DFT results

Si-Si bond-breaking attack of HF$_{2}$⁻(aq) on the SiH$_{2}$(OH)-SiH(SiH$_{3}$)$_{2}$ cluster model of silicon, 3 additional explicit water molecules, 1 M etchant, associative mechanism by ωB97M-V/C-PCM//B3LYP-D4 (remark: this method missed its lab check) -> G$_{rel}$ of the reactant complex (RC) at 25 °C, with the infinitely separated reactants set to zero 24.2 kJ/mol, activation free energy from the separated reactants to the first transition state (Si–F bond formation) at 25 °C 54.2 kJ/mol, ΔG(INT1, adduct) at 25 °C relative to separated reactants 27.4 kJ/mol, ΔG(TS2, Si–Si cleavage) vs. separated reactants at 25 °C 38.3 kJ/mol, relative free energy of the bond-cleaved second intermediate bearing a new group on its center (25 °C, sum of isolated reactants set to zero) 33.5 kJ/mol, free energy of the third activated complex (H transfer) relative to the sum of the individual reactant free energies at 25 °C 34.1 kJ/mol
water attack on cluster-modeled SiGe (GeH(OH)$_{2}$-SiH$_{3}$) with Ge-Si bond rupture in aqueous solution, 3 additional explicit water molecules, pure water, direct pathway without an adduct by DLPNO-CCSD(T)/CBS//B3LYP-D4 plus ωB97M-V/SMD solvation (remark: this method missed its lab check) -> G$_{rel}$ of the reactant complex (RC) at 25 °C, with the infinitely separated reactants set to zero 14.1 kJ/mol, ΔG(separated reactants → TS1) at 25 °C for Ge–Si cleavage with Ge–O formation and H transfer 180.3 kJ/mol, Gibbs free energy of the intermediate (bond cleaved, new group on the central atom) relative to the separated reactants at 25 °C 168.7 kJ/mol, Gibbs free energy of the product complex relative to the separated reactants at 25 °C -8.5 kJ/mol
aqueous cleavage of the Si-N bond of SiF2-NH in the ring SiF2NH(SiH2NH)2 (a cluster model of silicon nitride) by water, microsolvated by 3 additional waters, in pure water, associative channel by PBE0-D3(BJ)/SMD//B3LYP-D4 (remark: this method missed its lab check) -> G$_{rel}$ of the reactant complex (RC) at 25 °C, with the infinitely separated reactants set to zero 22.9 kJ/mol, activation free energy from the separated reactants to the first transition state (Si–O bond formation) at 25 °C 57.2 kJ/mol, ΔG(INT1, adduct) at 25 °C relative to separated reactants 46.3 kJ/mol, relative Gibbs energy of TS2 (hydrogen transfer, 25 °C, separated reactants as zero) 54.9 kJ/mol, second-intermediate free energy referenced to the free reactants (adduct, 25 °C) 30.2 kJ/mol, relative free energy of TS3 (2 H transfers, 25 °C, isolated reactants = 0) 47.8 kJ/mol
H$_{3}$PO$_{4}$-mediated Ga–O bond scission in the Ga$_{2}$O$_{3}$ model cluster GaF$_{2}$(H$_{2}$O)-OGa(OH)$_{2}$(H$_{2}$O) in water, 3 additional explicit water molecules, 1 M etchant, pathway in which the metal first binds the incoming group by PBE0-D3(BJ)/SMD//B3LYP-D4 (remark: this method missed its lab check; includes the metal's uptake of water; the metal may hold too few waters; forms with a further bridge, which can be much lower, were left out) -> G$_{rel}$ of the reactant complex (RC) at 25 °C, with the infinitely separated reactants set to zero -27.7 kJ/mol, activation free energy from the separated reactants to the first transition state (Ga–O bond formation) at 25 °C 3.3 kJ/mol, Gibbs free energy at 25 °C of intermediate Int1 (after the metal binds a new ligand other than water, before bond cleavage) referenced to the infinitely separated reactants -24.1 kJ/mol, ΔG(separated reactants → TS2) at 25 °C with 3 H transfers in TS2 -19.6 kJ/mol, second-intermediate free energy referenced to the free reactants (bond not yet broken, entering group other than water bonded to the metal, 25 °C) -47.6 kJ/mol, Gibbs free energy change from the isolated reactants to transition state 3 (gallium–oxygen bond scission) at 25 °C -11.3 kJ/mol
neutral hydrolysis of the Si(OH)$_{2}$-Si backbond in water on an edge of the H-capped Si10 cage model of Si(100), 3 additional explicit water molecules, pure water, direct pathway without an adduct by PBE0-D3(BJ)/SMD//B3LYP-D4 (remark: this method missed its lab check) -> G$_{rel}$ of the reactant complex (RC) at 25 °C, with the infinitely separated reactants set to zero 5.2 kJ/mol, Gibbs energy of activation Δ‡G at 25 °C for step 1 (silicon–oxygen bond formation, silicon–silicon bond cleavage and hydrogen transfer) referenced to the separated reactants 64.2 kJ/mol, Gibbs free energy of the intermediate (bond cleaved, new group on the central atom) relative to the separated reactants at 25 °C 51.4 kJ/mol, ΔG(separated reactants → TS2) at 25 °C with 2 H transfers in TS2 53.6 kJ/mol, Gibbs free energy of the product complex relative to the separated reactants at 25 °C -66.2 kJ/mol
the aqueous cleavage of the Si-N bond of Si(NH2)2-NH in the ring Si(NH2)2NH(SiH2NH) (a cluster model of silicon nitride) by OH⁻, 3 further explicit waters, etchant at 1 mol/L, associative path by r2SCAN-D4/SMD//B3LYP-D4 (remark: this method missed its lab check) -> G$_{rel}$ of the reactant complex (RC) at 25 °C, with the infinitely separated reactants set to zero 26.0 kJ/mol, Gibbs free energy of the first transition state (Si-O bond formation and H transfer) relative to the separated reactants at 25 °C 51.4 kJ/mol, ΔG of the adduct intermediate with respect to the separate reactants at 25 °C 4.9 kJ/mol, ΔG$_{TS2}$ (Si-N breaking + H transfer, T = 25 °C, relative to the free reactants) 3.8 kJ/mol, Gibbs free energy of the product complex relative to the separated reactants at 25 °C -92.7 kJ/mol
aqueous cleavage of the Ga-O bond of Ga(OH)2(H2O)-OZn(OH)(H2O)2 (a cluster model of an oxide of In, Ga, Zn or Sn, such as IGZO or ITO) by OH⁻, hydrolysis reaction, 3 additional explicit waters, etchant concentration 1 mol/L by ωB97M-V/SMD//B3LYP-D4 (remark: this method missed its lab check; includes the metal's uptake of water; the metal may hold too few waters; forms with a further bridge, which can be much lower, were left out) -> G$_{rel}$ of the reactant complex (RC) at 25 °C, with the infinitely separated reactants set to zero -30.5 kJ/mol, activation free energy ΔG‡ for breaking the Ga-O bond at 25 °C (referenced to infinitely separated reactants) 6.7 kJ/mol, Gibbs free energy of the product complex relative to the separated reactants at 25 °C -20.6 kJ/mol
acidic Si–O hydrolysis (cluster: Si(CH$_{3}$)$_{2}$(OH)-OSi(OH)$_{3}$, model for: low-k SiCOH, etchant: aq. H$_{3}$O⁺), 3 additional explicit water molecules, 1 M etchant, associative mechanism by ωB97M-V/C-PCM//B3LYP-D4 (remark: this method missed its lab check; probably too high, as the hydronium must stay beside the bond) -> G$_{rel}$ of the reactant complex (RC) at 25 °C, with the infinitely separated reactants set to zero 19.4 kJ/mol, ΔG of the adduct intermediate with respect to the separate reactants at 25 °C 84.4 kJ/mol, Gibbs energy of the Si–O cleavage transition state (TS2) at 25 °C measured from the reactants at infinite separation 93.4 kJ/mol, Gibbs free energy of the product complex relative to the separated reactants at 25 °C 58.2 kJ/mol
the aqueous cleavage of the Zr-O bond of ZrF3-OZr(OH)3 (a cluster model of ZrO2) by HF2⁻, 3 further explicit waters, etchant at 1 mol/L, a path on which the metal first binds the new group by LC-ωPBE-D3(BJ)/SMD//B3LYP-D4 (remark: this method missed its lab check; includes the metal's uptake of water; the metal may hold too few waters; forms with a further bridge, which can be much lower, were left out) -> G$_{rel}$ of the reactant complex (RC) at 25 °C, with the infinitely separated reactants set to zero -75.8 kJ/mol, Gibbs free energy of the first transition state (Zr-F bond formation and H transfer) relative to the separated reactants at 25 °C -58.3 kJ/mol, Gibbs free energy at 25 °C of intermediate Int1 (after the metal binds a new ligand other than water, before bond cleavage) referenced to the infinitely separated reactants -128.8 kJ/mol, ΔG(separated reactants → TS2) for Zr–F bond formation with transfer of H at 25 °C -85.0 kJ/mol, second-intermediate free energy referenced to the free reactants (bond not yet broken, entering group other than water bonded to the metal, 25 °C) -155.5 kJ/mol, relative free energy of TS3 (2 H transfers, 25 °C, isolated reactants = 0) -123.7 kJ/mol
F⁻-induced Ge-Ge bond breaking in GeH(GeH$_{3}$)(OH)-GeH$_{3}$ (a germanium cluster model) in water, adduct-free direct pathway, 1 M etchant, 3 added explicit waters by PBE0-D3(BJ)/SMD//B3LYP-D4 (remark: this method missed its lab check) -> G$_{rel}$ of the reactant complex (RC) at 25 °C, with the infinitely separated reactants set to zero 26.0 kJ/mol, Gibbs energy at 25 °C of transition state 1 (Ge–F formation with Ge–Ge scission) with respect to the infinitely separated reactants 119.4 kJ/mol, Gibbs free energy of the intermediate (bond cleaved, new group on the central atom) relative to the separated reactants at 25 °C 110.9 kJ/mol, relative Gibbs energy of TS2 (hydrogen transfer, 25 °C, separated reactants as zero) 124.6 kJ/mol, Gibbs free energy of the product complex relative to the separated reactants at 25 °C 62.4 kJ/mol
Si-Si bond-breaking attack of OH⁻(aq) on the SiH(SiH$_{3}$)F-SiH$_{3}$ cluster model of silicon, 3 additional explicit water molecules, 1 M etchant, associative mechanism by ωB97M-V/SMD//B3LYP-D4 (remark: this method missed its lab check) -> G$_{rel}$ of the reactant complex (RC) at 25 °C, with the infinitely separated reactants set to zero 34.3 kJ/mol, ΔG(INT1, adduct) at 25 °C relative to separated reactants -20.0 kJ/mol, ΔG(TS2, Si–Si cleavage) vs. separated reactants at 25 °C 2.6 kJ/mol, relative free energy of the bond-cleaved second intermediate bearing a new group on its center (25 °C, sum of isolated reactants set to zero) -5.3 kJ/mol, Gibbs free energy of the product complex relative to the separated reactants at 25 °C -116.3 kJ/mol
Si-H bond oxidation by H$_{2}$O$_{2}$ in water (SiGe cluster model SiH(GeH$_{3}$)$_{2}$-H), 3 additional explicit water molecules, 1 M etchant, stepwise oxidation by ωB97M-V/SMD//B3LYP-D4 (remark: this method missed its lab check) -> G$_{rel}$ of the reactant complex (RC) at 25 °C, with the infinitely separated reactants set to zero 27.1 kJ/mol, ΔG of the adduct intermediate with respect to the separate reactants at 25 °C 107.3 kJ/mol, G$_{rel}$ of TS2 (H–O formation, Si–H and O–O scission, 25 °C, zero at isolated reactants) 145.5 kJ/mol, Gibbs free energy of the product complex relative to the separated reactants at 25 °C -390.2 kJ/mol